amorphous phase of InGaZnO4 (3 K/ps quench), O atom (neighbours Zn at 1.97 Å (which has 4 O), Zn at 2.13 Å (5 O), In at 2.18 Å (6 O), In at 2.21 Å (5 O)), melt-quench model no. 8, without defects, 1 eV smearing, energy calibration from the experimental ZnO peak position / r2SCAN with a full core hole (remark: such values missed their lab check; a learned potential made the glass) / rising-edge energy at 0.25 Mb in the O K-edge absorption spectrum 531.89 eV / centre of gravity of the oxygen K-edge X-ray absorption spectrum over 528–548 eV 538.35 eV / location of the 1st of 3 maxima in the O K-edge absorption cross-section 533.3 eV / photon energy of O K-edge absorption peak 2 of 3 539.9 eV / position of the 3rd of 3 oxygen K-edge X-ray absorption peaks 545.2 eV